DFT results

| crystal | space group | theory | lightness (L*) | CIELAB red-green coordinate a* | CIE 1976 b* coordinate | CIELAB chroma |
|---|---|---|---|---|---|---|
| cubic LaScMg4 | F-43m | r²SCAN | 82 | -1 | -1 | 2 |
| Ta$_{2}$W$_{3}$Mo$_{2}$ | R-3m | r²SCAN | 80 | 1 | 3 | 3 |
| Fe2RhAu | I4/mmm | r²SCAN | 82 | 2 | 5 | 5 |
| BaPtGe$_{2}$Si | I4mm | r²SCAN | 74 | 3 | -2 | 4 |